Simulation summary

Compound  Space group  Case  Theory  Remark  Result  measured
Ni3Fe  R-3m  +2% uniaxial strain along [11-20]  PBEsol  -  density of states within about 0.2 eV of the Fermi level 1.227 states/eV per atom; mean Fermi velocity 2.643 10⁵ m/s; spin polarisation near the Fermi level -65.76 %; largest spin moment on one atom 2.404 μB; energy relative to the unstrained cell 3.003 meV/atom; uniaxial stress, positive in tension 4.359 GPa  unstrained Ni3Fe (phase not stated): ordered moment = 2.97 μB (for Fe, ordered alloy, order about 0.9 assumed, neutron diffraction)
GeSSe  P3̄m1  (0001) plane strained biaxially by -0.75%  PBE+D3(BJ)  -  density of states within about 0.2 eV of the Fermi level 0.207 states/eV per atom; energy relative to the unstrained cell 1.385 meV/atom; mean in-plane stress, positive in tension -1.272 GPa  -
WReS₄  -  isolated sheet, biaxial strain ε∥ = +1%  LDA  -  density of states within about 0.2 eV of the Fermi level 0.513 states/eV per atom  -
InPbTe  R3̄m  -  vdW-DF-cx  -  density of states within about 0.2 eV of the Fermi level 0.223 states/eV per atom  -
ordered Ta₀.₈Nb₀.₂C  R3̄m  (0001) plane strained biaxially by +3%  optB88-vdW  -  density of states within about 0.2 eV of the Fermi level 0.368 states/eV per atom  -
Ni₃Ag₃Sn₂  R3m  at 20 gigapascals  PBEsol  -  density of states within about 0.2 eV of the Fermi level 0.423 states/eV per atom  -
TaW  Cmmm  -2.25% axial strain along [001] at fixed cross-section  PBE  -  density of states within about 0.2 eV of the Fermi level 0.710 states/eV per atom; mean Fermi velocity 6.661 10⁵ m/s; energy relative to the unstrained cell 10.29 meV/atom; uniaxial stress, positive in tension -8.846 GPa  -
PtCdSi  F4̄3m  -  r2SCAN  -  density of states within about 0.2 eV of the Fermi level 0.401 states/eV per atom; mean Fermi velocity 10.17 10⁵ m/s  -
TaInS₂  P6̄m2  +1.5% axial strain along [11̄00] at fixed cross-section  PBE  -  density of states within about 0.2 eV of the Fermi level 0.319 states/eV per atom; mean Fermi velocity 5.103 10⁵ m/s; energy relative to the unstrained cell 2.189 meV/atom; uniaxial stress, positive in tension 2.063 GPa  -
CoCu  Cmmm  at 20 gigapascals  vdW-DF-cx  -  density of states within about 0.2 eV of the Fermi level 1.015 states/eV per atom; mean Fermi velocity 3.118 10⁵ m/s; spin polarisation near the Fermi level -64.39 %; largest spin moment on one atom 1.472 μB  -
Ti₂CoCu  P4/mmm  -  r2SCAN  doubtful  density of states within about 0.2 eV of the Fermi level 0.663 states/eV per atom; mean Fermi velocity 3.329 10⁵ m/s; largest spin moment on one atom 1.452 μB  -
Ag₃In  I4/mmm  at 6 gigapascals  LDA  -  density of states within about 0.2 eV of the Fermi level 0.282 states/eV per atom; mean Fermi velocity 12.75 10⁵ m/s  -
In3Sn2  C2/m  -  LDA  -  density of states within about 0.2 eV of the Fermi level 0.484 states/eV per atom  -
VGe₃  Pm3̄n  +1.5% strain applied along the [111] axis  r2SCAN  -  density of states within about 0.2 eV of the Fermi level 0.469 states/eV per atom; largest spin moment on one atom 1.794 μB  -
CoPtNi₂  R3̄m  -  PBE  -  density of states within about 0.2 eV of the Fermi level 1.191 states/eV per atom; mean Fermi velocity 3.140 10⁵ m/s; spin polarisation near the Fermi level -71.06 %; largest spin moment on one atom 1.835 μB  -
FePt₂Ni  P4/mmm  -1% strain applied along the [001] axis  PBEsol  -  density of states within about 0.2 eV of the Fermi level 0.866 states/eV per atom; mean Fermi velocity 3.512 10⁵ m/s; spin polarisation near the Fermi level -53.46 %; largest spin moment on one atom 3.095 μB; energy relative to the unstrained cell 0.802 meV/atom; uniaxial stress, positive in tension -1.855 GPa  -